Calculated properties

Crystal  Symmetry  System  Method  Em (hops between the migrating species' own sites only) [eV]
Cd3BeS4  I-42m  Be migration by the vacancy mechanism, charge: 2, path: the easiest  r²SCAN on a learned potential's paths  1.79